Relaxed structures from a DFT study of these cases, among others:
- the reaction H(surface) + HCl(g) → Cl(surface) + H2(g) on Ge(110), with one H on each top Ge atom, after replacing 0.7 H per nm² by Cl
- the reaction H(surface) + 1/2 Cl2(g) → Cl(surface) + 1/2 H2(g) on Ge(110), with one H on each top Ge atom, after replacing 0.7 H per nm² by Cl
- the removal of one surface atom as GeCl(g) on Ge(110), with one H on each top Ge atom, after replacing 0.7 H per nm² by Cl
- the removal of one surface atom as GeH(g) on Ge(110), with one H on each top Ge atom
- the reaction H(surface) + HCl(g) → Cl(surface) + H2(g) on Ge(110), with one H on each top Ge atom, after replacing 2.2 H per nm² by Cl
- the reaction H(surface) + 1/2 Cl2(g) → Cl(surface) + 1/2 H2(g) on Ge(110), with one H on each top Ge atom, after replacing 2.2 H per nm² by Cl
- the removal of one surface atom as GeCl(g) on Ge(110), with one H on each top Ge atom, after replacing 2.2 H per nm² by Cl
- the removal of one surface atom as GeCl2(g) on Ge(110), with one H on each top Ge atom, after replacing 2.2 H per nm² by Cl

They can include metastable forms and reference structures, such as a clean host or a free molecule. Learned potentials proposed many of the starting structures, and made any amorphous part.

The surface at one coverage (ClGe60H23), relaxed in r2SCAN+rVV10 with the first 24 atoms held:
84
Lattice="11.9997 0 0 0 11.3135 0 0 0 30" pbc="T T F"
H 2 0.518 2
H 6 0.518 2
H 10 0.518 2
H 0 3.724 2
H 4 3.724 2
H 8 3.724 2
H 2 6.175 2
H 6 6.175 2
H 10 6.175 2
H 0 9.381 2
H 4 9.381 2
H 8 9.381 2
Ge 2 1.414 3.253
Ge 6 1.414 3.253
Ge 10 1.414 3.253
Ge 0 2.828 3.253
Ge 4 2.828 3.253
Ge 8 2.828 3.253
Ge 2 7.071 3.253
Ge 6 7.071 3.253
Ge 10 7.071 3.253
Ge 0 8.485 3.253
Ge 4 8.485 3.253
Ge 8 8.485 3.253
Ge 5.999 0 5.235
Ge 10 0 5.236
Ge 0 4.243 5.232
Ge 3.999 4.244 5.232
Ge 8 4.242 5.235
Ge 2 5.657 5.233
Ge 6 5.655 5.233
Ge 9.999 5.655 5.233
Ge 4.001 9.9 5.233
Ge 8 9.903 5.23
Ge 11.998 9.9 5.233
Ge 2 11.31 5.232
Ge 2 1.408 7.224
Ge 5.999 1.412 7.231
Ge 10 1.412 7.231
Ge 0.002 2.825 7.221
Ge 3.997 2.825 7.22
Ge 8 2.826 7.227
Ge 2 7.077 7.222
Ge 6 7.071 7.224
Ge 10 7.071 7.224
Ge 4.001 8.489 7.226
Ge 8 8.486 7.22
Ge 11.998 8.489 7.226
Ge 2 0.001 9.223
Ge 5.992 0.008 9.235
Ge 10.007 0.008 9.235
Ge 0.009 4.244 9.207
Ge 3.99 4.244 9.207
Ge 7.999 4.232 9.225
Ge 5.997 5.643 9.207
Ge 10.002 5.643 9.207
Ge 2 5.666 9.212
Ge -0.001 9.9 9.223
Ge 4 9.9 9.222
Ge 7.999 9.92 9.206
Ge 7.999 8.408 11.12
Ge 2 1.441 11.188
Ge 5.989 1.44 11.208
Ge 10.01 1.44 11.208
Ge 0.003 2.827 11.182
Ge 3.996 2.827 11.182
Ge 7.999 2.808 11.205
Ge 2 7.087 11.191
Ge 5.974 7.062 11.187
Ge 10.025 7.062 11.187
Ge 0.003 8.474 11.197
Ge 3.996 8.474 11.197
H 2 0.551 12.445
H 0.014 3.729 12.431
H 3.985 3.729 12.431
H 7.999 3.715 12.449
H 1.999 6.189 12.442
H 5.951 0.56 12.465
H 10.047 0.56 12.465
H 6.008 6.185 12.451
H 9.991 6.185 12.451
H 4.006 9.359 12.455
H 11.992 9.359 12.455
Cl 7.999 9.65 12.944

The surface at one coverage (Cl3Ge60H21), relaxed in r2SCAN+rVV10 with the first 24 atoms held:
84
Lattice="11.9997 0 0 0 11.3135 0 0 0 30" pbc="T T F"
H 2 0.518 2
H 6 0.518 2
H 10 0.518 2
H 0 3.724 2
H 4 3.724 2
H 8 3.724 2
H 2 6.175 2
H 6 6.175 2
H 10 6.175 2
H 0 9.381 2
H 4 9.381 2
H 8 9.381 2
Ge 2 1.414 3.253
Ge 6 1.414 3.253
Ge 10 1.414 3.253
Ge 0 2.828 3.253
Ge 4 2.828 3.253
Ge 8 2.828 3.253
Ge 2 7.071 3.253
Ge 6 7.071 3.253
Ge 10 7.071 3.253
Ge 0 8.485 3.253
Ge 4 8.485 3.253
Ge 8 8.485 3.253
Ge 5.998 -0.001 5.233
Ge 10.002 -0.001 5.232
Ge 0 4.247 5.229
Ge 4.001 4.247 5.229
Ge 8 4.246 5.229
Ge 2 5.655 5.232
Ge 6 5.656 5.232
Ge 10 5.656 5.232
Ge 4.002 9.9 5.233
Ge 8 9.907 5.226
Ge 11.999 9.9 5.232
Ge 2 11.306 5.226
Ge 2 1.418 7.206
Ge 5.998 1.411 7.225
Ge 10.003 1.411 7.225
Ge 0.001 2.828 7.214
Ge 4 2.828 7.214
Ge 8 2.818 7.211
Ge 2 7.076 7.217
Ge 6.002 7.075 7.219
Ge 9.998 7.074 7.218
Ge 0.001 8.486 7.222
Ge 4 8.486 7.222
Ge 8 8.488 7.21
Ge 8 4.242 9.197
Ge 0.007 4.261 9.189
Ge 3.994 4.261 9.189
Ge 2.001 5.68 9.216
Ge 6.002 5.652 9.204
Ge 9.999 5.652 9.203
Ge 0.004 9.895 9.218
Ge 3.997 9.894 9.218
Ge 8 9.907 9.203
Ge 2.001 11.307 9.192
Ge 5.991 11.307 9.217
Ge 10.01 11.307 9.217
Ge 2.001 1.511 11.103
Ge 8.001 2.739 11.124
Ge 8.001 8.389 11.116
Ge 5.965 1.411 11.2
Ge 10.037 1.41 11.2
Ge 4.022 2.86 11.174
Ge 11.98 2.859 11.175
Ge 2.001 7.104 11.197
Ge 5.965 7.061 11.187
Ge 10.036 7.061 11.186
Ge 4.003 8.481 11.196
Ge 11.998 8.481 11.195
H 0.012 3.74 12.434
H 3.989 3.74 12.434
H 2.001 6.194 12.438
H 5.967 6.183 12.443
H 10.034 6.183 12.443
H 4.04 9.365 12.448
H 11.96 9.365 12.447
H 10.056 0.549 12.467
H 5.945 0.55 12.467
Cl 2.001 0.261 12.913
Cl 8 4.007 12.92
Cl 8.001 9.666 12.907

The surface at one coverage (Cl6Ge60H18), relaxed in r2SCAN+rVV10 with the first 24 atoms held:
84
Lattice="11.9997 0 0 0 11.3135 0 0 0 30" pbc="T T F"
H 2 0.518 2
H 6 0.518 2
H 10 0.518 2
H 0 3.724 2
H 4 3.724 2
H 8 3.724 2
H 2 6.175 2
H 6 6.175 2
H 10 6.175 2
H 0 9.381 2
H 4 9.381 2
H 8 9.381 2
Ge 2 1.414 3.253
Ge 6 1.414 3.253
Ge 10 1.414 3.253
Ge 0 2.828 3.253
Ge 4 2.828 3.253
Ge 8 2.828 3.253
Ge 2 7.071 3.253
Ge 6 7.071 3.253
Ge 10 7.071 3.253
Ge 0 8.485 3.253
Ge 4 8.485 3.253
Ge 8 8.485 3.253
Ge 0 4.247 5.227
Ge 4 4.247 5.227
Ge 8 4.247 5.227
Ge 2 5.655 5.234
Ge 6 5.655 5.234
Ge 10 5.655 5.234
Ge 0 9.904 5.227
Ge 4 9.904 5.227
Ge 8 9.904 5.227
Ge 2 11.312 5.234
Ge 6 11.312 5.234
Ge 10 11.312 5.234
Ge 2.001 1.413 7.225
Ge 6 1.413 7.225
Ge 10 1.413 7.225
Ge 0.001 2.823 7.206
Ge 4.001 2.823 7.206
Ge 8.001 2.823 7.206
Ge 2.001 7.07 7.225
Ge 6 7.07 7.224
Ge 10 7.07 7.225
Ge 0.001 8.48 7.206
Ge 4.001 8.48 7.206
Ge 8.001 8.48 7.206
Ge 2.001 0.003 9.222
Ge 6.001 0.004 9.222
Ge 10.001 0.004 9.222
Ge 0.001 4.256 9.182
Ge 4.001 4.256 9.182
Ge 8.001 4.256 9.182
Ge 2.001 5.66 9.222
Ge 6.001 5.66 9.222
Ge 10.001 5.66 9.222
Ge 0.001 9.913 9.182
Ge 4.001 9.913 9.182
Ge 8.001 9.913 9.182
Ge 0.001 2.786 11.119
Ge 4.001 2.786 11.119
Ge 8.001 2.786 11.119
Ge 0.001 8.443 11.118
Ge 4.001 8.443 11.118
Ge 8.001 8.443 11.118
Ge 2.001 1.417 11.211
Ge 6.001 1.417 11.211
Ge 10.001 1.417 11.212
Ge 2.001 7.074 11.212
Ge 6.001 7.073 11.212
Ge 10.001 7.073 11.212
H 2 0.583 12.489
H 6 0.583 12.489
H 10 0.583 12.489
H 2 6.239 12.489
H 6 6.239 12.489
H 10 6.239 12.489
Cl 0 4.062 12.895
Cl 4 4.062 12.895
Cl 8 4.062 12.895
Cl 0 9.719 12.895
Cl 4 9.719 12.895
Cl 8 9.719 12.895

The surface at one coverage (Cl9Ge60H15), relaxed in r2SCAN+rVV10 with the first 24 atoms held:
84
Lattice="11.9997 0 0 0 11.3135 0 0 0 30" pbc="T T F"
H 2 0.518 2
H 6 0.518 2
H 10 0.518 2
H 0 3.724 2
H 4 3.724 2
H 8 3.724 2
H 2 6.175 2
H 6 6.175 2
H 10 6.175 2
H 0 9.381 2
H 4 9.381 2
H 8 9.381 2
Ge 2 1.414 3.253
Ge 6 1.414 3.253
Ge 10 1.414 3.253
Ge 0 2.828 3.253
Ge 4 2.828 3.253
Ge 8 2.828 3.253
Ge 2 7.071 3.253
Ge 6 7.071 3.253
Ge 10 7.071 3.253
Ge 0 8.485 3.253
Ge 4 8.485 3.253
Ge 8 8.485 3.253
Ge 0 4.241 5.229
Ge 4 4.241 5.229
Ge 8 4.241 5.229
Ge 2 5.656 5.226
Ge 6 5.656 5.226
Ge 10 5.656 5.226
Ge 0 9.908 5.231
Ge 4 9.908 5.231
Ge 8 9.908 5.231
Ge 2 11.309 5.233
Ge 6 11.309 5.233
Ge 10 11.309 5.233
Ge 2 1.39 7.237
Ge 6 1.39 7.237
Ge 10 1.39 7.237
Ge 0 2.796 7.194
Ge 4 2.796 7.194
Ge 8 2.796 7.194
Ge 2 7.11 7.186
Ge 6 7.11 7.186
Ge 10 7.11 7.186
Ge 0 8.515 7.237
Ge 4 8.515 7.238
Ge 8 8.515 7.237
Ge 0.001 4.242 9.136
Ge 4.001 4.242 9.136
Ge 8.001 4.242 9.136
Ge 2.001 5.619 9.097
Ge 6.001 5.619 9.097
Ge 10 5.619 9.097
Ge 2 0.01 9.279
Ge 6 0.01 9.279
Ge 10 0.01 9.279
Ge 0 9.916 9.265
Ge 4 9.916 9.265
Ge 8 9.916 9.265
Ge 2 7 11.082
Ge 6 7 11.082
Ge 10 7 11.082
Ge 2 1.578 11.163
Ge 6 1.578 11.163
Ge 10 1.578 11.163
Ge 0 2.925 11.157
Ge 4 2.925 11.157
Ge 8 2.925 11.157
Ge 0 8.358 11.167
Ge 4 8.358 11.167
Ge 8 8.358 11.167
H -0.001 3.795 12.407
H 3.999 3.795 12.407
H 7.999 3.795 12.407
Cl 2 5.791 12.884
Cl 6 5.791 12.884
Cl 10 5.791 12.884
Cl 2 0.661 13.118
Cl 6 0.661 13.118
Cl 10 0.661 13.118
Cl 0 9.218 13.133
Cl 4 9.218 13.133
Cl 8 9.218 13.133

The surface at one coverage (Cl12Ge60H12), relaxed in r2SCAN+rVV10 with the first 24 atoms held:
84
Lattice="11.9997 0 0 0 11.3135 0 0 0 30" pbc="T T F"
H 2 0.518 2
H 6 0.518 2
H 10 0.518 2
H 0 3.724 2
H 4 3.724 2
H 8 3.724 2
H 2 6.175 2
H 6 6.175 2
H 10 6.175 2
H 0 9.381 2
H 4 9.381 2
H 8 9.381 2
Ge 2 1.414 3.253
Ge 6 1.414 3.253
Ge 10 1.414 3.253
Ge 0 2.828 3.253
Ge 4 2.828 3.253
Ge 8 2.828 3.253
Ge 2 7.071 3.253
Ge 6 7.071 3.253
Ge 10 7.071 3.253
Ge 0 8.485 3.253
Ge 4 8.485 3.253
Ge 8 8.485 3.253
Ge 2 0.001 5.243
Ge 6 0.001 5.243
Ge 10 0.001 5.243
Ge 0 4.251 5.216
Ge 4 4.251 5.216
Ge 8 4.251 5.216
Ge 2 5.658 5.243
Ge 6 5.658 5.243
Ge 10 5.658 5.243
Ge 0 9.908 5.216
Ge 4 9.908 5.216
Ge 8 9.908 5.216
Ge 2 1.422 7.242
Ge 6 1.422 7.242
Ge 10 1.422 7.242
Ge 0 2.824 7.183
Ge 4 2.824 7.183
Ge 8 2.824 7.183
Ge 2 7.079 7.242
Ge 6 7.079 7.242
Ge 10 7.079 7.242
Ge 0 8.481 7.183
Ge 4 8.481 7.183
Ge 8 8.481 7.182
Ge 0 4.268 9.132
Ge 4 4.268 9.131
Ge 8 4.268 9.132
Ge 0 9.925 9.131
Ge 4 9.925 9.131
Ge 8 9.925 9.131
Ge 2 5.645 9.24
Ge 6 5.645 9.24
Ge 10 5.645 9.24
Ge 2 11.302 9.24
Ge 6 11.301 9.24
Ge 10 11.302 9.24
Ge 0 2.819 11.056
Ge 4 2.819 11.056
Ge 7.999 2.819 11.056
Ge 0 8.476 11.056
Ge 4 8.476 11.056
Ge 8 8.476 11.056
Ge 2 1.487 11.188
Ge 6 1.487 11.188
Ge 9.999 1.487 11.188
Ge 2 7.144 11.188
Ge 6 7.144 11.188
Ge 9.999 7.144 11.188
Cl 0 3.99 12.847
Cl 4 3.99 12.846
Cl 7.999 3.99 12.847
Cl 0 9.648 12.846
Cl 4 9.647 12.847
Cl 8 9.648 12.846
Cl 1.999 0.899 13.253
Cl 5.999 0.899 13.253
Cl 9.999 0.899 13.253
Cl 1.999 6.557 13.254
Cl 5.999 6.557 13.254
Cl 9.999 6.557 13.254
